Sc-Cd-Sn compound ScCdSn (Cmcm) | PBEsol | volume per atom: 21.7 A^3/atom
CdCs<sub>2</sub>SeS (Ima2) | rev-vdW-DF2 | volume per atom: 37.5 A^3/atom
cesium magnesium iodide (Cs<sub>2</sub>MgI<sub>4</sub>) (I4/mmm) | r²SCAN+D3(BJ) | volume per atom: 45.6 A^3/atom
La3YSc2Se3S3 (Cm) | PET-OMAD-S (machine-learned potential) | volume per atom: 22.6 A^3/atom